Computed values

Formula & Symmetry & Case & Theory & Result \\
\hline
VRh intermetallic & Cmmm & (100)-plane biaxial strain: +1.5% & MS2 & D(E) averaged from about 0.2 eV below to about 0.2 eV above EF 0.508 states/eV per atom; mean Fermi speed 3.232 10⁵ m/s \\
WRuN2 & P3m1 & - & vdW-DF-cx & D(E) averaged from about 0.2 eV below to about 0.2 eV above EF 0.569 states/eV per atom; mean Fermi speed 3.748 10⁵ m/s \\
Ti3Ru intermetallic & Immm & - & r²SCAN & D(E) averaged from about 0.2 eV below to about 0.2 eV above EF 1.006 states/eV per atom; mean Fermi speed 2.735 10⁵ m/s \\
W4Al3 intermetallic & I4/mmm & - & rSCAN & D(E) averaged from about 0.2 eV below to about 0.2 eV above EF 0.431 states/eV per atom \\
TiPtSTe3 & Pm & - & LDA & D(E) averaged from about 0.2 eV below to about 0.2 eV above EF 0.216 states/eV per atom \\
cesium rubidium potassium arsenide CsRb3K2As2 & P3m1 & [0001] axis strained uniaxially by +2% & rev-vdW-DF2 & D(E) averaged from about 0.2 eV below to about 0.2 eV above EF 0.689 states/eV per atom \\
Ti3Cu2 & I4/mmm & at 4 GPa & HSE03 & D(E) averaged from about 0.2 eV below to about 0.2 eV above EF 0.822 states/eV per atom \\
NiAl intermetallic & P6/mmm & - & HSE06 & D(E) averaged from about 0.2 eV below to about 0.2 eV above EF 0.275 states/eV per atom \\
FeB-type TiSi & - & (001)-plane biaxial strain: -1% & r²SCAN & D(E) averaged from about 0.2 eV below to about 0.2 eV above EF 0.276 states/eV per atom; strain energy per atom 3.176 meV atom⁻¹; mean in-plane stress σ∥ (positive = tensile) -3.481 GPa \\
NbWMo2 intermetallic & F-43m & - & LDA & D(E) averaged from about 0.2 eV below to about 0.2 eV above EF 0.483 states/eV per atom; mean Fermi speed 7.284 10⁵ m/s \\
YIr2GeP & I4mm & - & vdW-DF3-opt2 & D(E) averaged from about 0.2 eV below to about 0.2 eV above EF 0.365 states/eV per atom \\
Ti2SiMoC4 & P3m1 & - & r2SCAN+SOC & D(E) averaged from about 0.2 eV below to about 0.2 eV above EF 0.265 states/eV per atom \\
CdSn3TeSSe2 & Amm2 & - & LDA & D(E) averaged from about 0.2 eV below to about 0.2 eV above EF 0.104 states/eV per atom \\
CuCo5 intermetallic & P-62m & - & WC & D(E) averaged from about 0.2 eV below to about 0.2 eV above EF 0.756 states/eV per atom; spin polarization near the Fermi level -57.78 %; maximum atom-resolved spin moment 1.658 Bohr magnetons \\
Ti2VZn intermetallic & P4/mmm & - & PBEsol & D(E) averaged from about 0.2 eV below to about 0.2 eV above EF 1.404 states/eV per atom; mean Fermi speed 2.520 10⁵ m/s; elastic modulus C11 144.3 GPa; elastic modulus C12 155.4 GPa; elastic modulus C13 110.6 GPa; elastic modulus C33 148.5 GPa \\
vacancy-ordered double perovskite Rb2WCl6 & - & - & MS2 & D(E) averaged from about 0.2 eV below to about 0.2 eV above EF 1.308 states/eV per atom \\